| compound | space group | case | functional | result |
|---|---|---|---|---|
| zinc-blende InP | F-43m | N on P's site next to S on P's site, charge +1 | DFT-r2SCAN | mean Bader charge per atom for 3 P atoms lying 5.4 Å from the defect center -0.83 e |
| cubic gallium phosphide | - | Zn$_{\mathrm{Ga}}$–S$_{\mathrm{P}}$ center, charge 0, atom: P with 1 Zn at 2.33 Å and 3 Ga at 2.33 to 2.35 Å, 2.3 Å from the defect | DFT-r2SCAN | ground-state Bader charge of P -0.81 e; change in P Bader charge relative to the perfect crystal -0.01 e |